Simulation summary

VFeCoIn in #216 by PBEsol+DMFT (remark: not the ground state) → largest long-lived d-shell local moment in the paramagnetic state 0.820 μ_B, largest unscreened (instantaneous) d-shell local moment 1.895 μ_B, quasiparticle mass renormalisation 2.104
α-cobalt metal in #194, -2% uniaxial strain along [1-100] by PBEsol+DMFT → largest long-lived d-shell local moment in the paramagnetic state 0.625 μ_B, largest unscreened (instantaneous) d-shell local moment 1.578 μ_B, quasiparticle mass renormalisation 1.992
L12 TiPt3 in Pm-3m, at 8 GPa by PBEsol+DMFT → largest long-lived d-shell local moment in the paramagnetic state 0.101 μ_B, largest unscreened (instantaneous) d-shell local moment 1.555 μ_B, quasiparticle mass renormalisation 1.073
MnCo₂Zn₄ in #166 by PBEsol+DMFT → largest long-lived d-shell local moment in the paramagnetic state 3.320 μ_B, largest unscreened (instantaneous) d-shell local moment 3.497 μ_B
SrNiAuAg in R3m by PBEsol+DMFT → largest long-lived d-shell local moment in the paramagnetic state 0.190 μ_B, largest unscreened (instantaneous) d-shell local moment 0.934 μ_B, quasiparticle mass renormalisation 1.488
SrRhSi₆ in #123 by PBEsol+DMFT → largest long-lived d-shell local moment in the paramagnetic state 0.040 μ_B, largest unscreened (instantaneous) d-shell local moment 1.148 μ_B, quasiparticle mass renormalisation 1.006
Ta₂VSi₂ in #127 by PBEsol+DMFT → largest long-lived d-shell local moment in the paramagnetic state 0.377 μ_B, largest unscreened (instantaneous) d-shell local moment 1.867 μ_B, quasiparticle mass renormalisation 1.222
TiO2-II in Pbcn, -1% biaxial strain in the (001) plane by PBEsol+DMFT → largest long-lived d-shell local moment in the paramagnetic state 0.000 μ_B, largest unscreened (instantaneous) d-shell local moment 1.155 μ_B
TiCuAl₂ in #123 by PBEsol+DMFT → largest long-lived d-shell local moment in the paramagnetic state 0.176 μ_B, largest unscreened (instantaneous) d-shell local moment 1.675 μ_B, quasiparticle mass renormalisation 1.143
Ti2Sn3S10 in P-3m1, on the lattice of Hf2Sn3S10 by PBEsol+DMFT → largest long-lived d-shell local moment in the paramagnetic state 0.000 μ_B, largest unscreened (instantaneous) d-shell local moment 1.407 μ_B
ZrMnCoGe in #216 by PBEsol+DMFT → largest long-lived d-shell local moment in the paramagnetic state 0.404 μ_B, largest unscreened (instantaneous) d-shell local moment 1.884 μ_B, quasiparticle mass renormalisation 1.413
vanadium(IV) sulfide in #194 by PBEsol+DMFT → largest long-lived d-shell local moment in the paramagnetic state 0.467 μ_B, largest unscreened (instantaneous) d-shell local moment 1.854 μ_B, quasiparticle mass renormalisation 1.448